Calculated properties

Task: estimate the scalar-relativistic ωB97M-V result for the isolated neutral Te–Ir diatomic system (lowest electronic state found, head-on collision, by centre-of-mass energy) (remark: not checked against measurements).
Answer: minimum internuclear distance at a collision energy of 300 eV 1.014 Å, minimum internuclear distance at a collision energy of 1000 eV 0.761 Å and minimum internuclear distance at a collision energy of 3000 eV 0.560 Å

Q: What does B3LYP-D4/C-PCM give for the aqueous cleavage of the Si-O bond of Si(OH)2F-OSi(OH)3 (a cluster model of SiO2) by water (3 further explicit waters, in pure water, associative path) (remark: this method missed its lab check)?
A: The Gibbs energy change at 25 °C on going from the structure at the foot of the ωB97M-V barrier to the one at its top is 39.9 kJ/mol.

Task: estimate the rev-vdW-DF2//r2SCAN+rVV10 result for an inhibitor layer of bis(dimethylamino)dimethylsilane (bound by SiMe2(NMe2)2 → SiC4H12N* + C2H6N*) on pristine TiN(100) (1.78 nm² cell) (remark: r2SCAN+rVV10 missed its lab check on layers' densities and losses).
Answer: θ_sat, until sites run out or further molecules gain over 0.5 eV less than the first 1.1 molecules per nm²

Q: What does HSE06 band edges on the r2SCAN+rVV10 line-up give for tetragonal (P4mm) PbTiO3(001) sandwiched between short-circuited Cr(001) electrodes (17 cation planes thick, ending in PbO, bcc Cr strained to fit the film, abrupt single-domain model) (remark: this method missed its lab check; carriers spilled into the film in r2SCAN+rVV10, so barriers and fields reflect a pinned band edge, not the interface)?
A: The electron injection barrier at the electrode from which the polarization points away is 0.34 eV, the n-type SBH (polarization into the interface) is 0.50 eV, the p-type Schottky barrier with polarisation pointing away from the interface is 2.61 eV and the hole SBH at the interface on the head side of the polarization vector is 2.44 eV.